Computed values

Compound  Symmetry  Functional  Remark  Energy of mixing from ZnHfO3 and ZnGeO3 in the R3c structure [meV/atom]
Zn2HfGeO6  R3  PBE  doubtful: it includes the strain energy of another functional's geometry  -5.959